Computed values

SrGeO3 [Pm-3m]
functional: TASK
calculated excess of the least direct gap over the band gap in TASK: 0.80 eV

hexagonal BeCrN2 [P6_3mc]
functional: r2SCAN
volume: 7.6 Å³ per atom

tetragonal TlNp2O6 [P4bm]
functional: r2SCAN
formation energy: -2.75 eV per atom

LiMn8Ge3 [I-4m2]
functional: r2SCAN
magnetic moment: 0.39 μB per atom

monoclinic MnCr2O6 [C2/m]
functional: r2SCAN
density: 4.76 g/cm³
cohesive energy: 5.09 eV/atom

rhombohedral SrThAs2 [R-3m], start: r²SCAN
functional: GW (G₀W₀@r2SCAN)
calculated band gap: 0.71 eV

orthorhombic ZnCrO4 [Cmcm]
functional: PBE
volume: 12.6 Å³ per atom

orthorhombic Rb3CrI5Cl [Amm2], transition: Néel
functional: PBE+U linear response
Curie-Weiss temperature by linear response: -99 K
magnon bandwidth by linear response: 17 meV

hexagonal CsRuO3 [P-6m2]
functional: r2SCAN+rVV10
density: 5.43 g/cm³
cohesive energy: 4.60 eV/atom

Nb3Ni3Si2B [P-62m]
functional: PBE
magnetic moment: 0.00 μB per atom

orthorhombic Nb2FeB2 [Pbam]
functional: r2SCAN
formation energy: -0.65 eV per atom

orthorhombic ThGeTe [Pnma]
functional: r2SCAN
remark: the crystal is unstable
energy to give off solid Te: 1.45 eV per atom